{"formula": "NbRu5CuAl5", "sg": "I-4m2", "xc": "DFT (r2SCAN)", "compression modulus [GPa]": 211}
{"formula": "Ba4Pd", "sg": "Pm-3m", "case": "cell parameters taken from Ba4Ni", "xc": "MACE-MPA-0 (machine-learned potential)", "compression modulus [GPa]": 18}
{"formula": "ZnVO3", "sg": "R-3", "xc": "PET-OMat-S (machine-learned potential)", "compression modulus [GPa]": 160}
{"formula": "V7Zn", "sg": "I4/mmm", "xc": "DFT (PBEsol)", "compression modulus [GPa]": 186}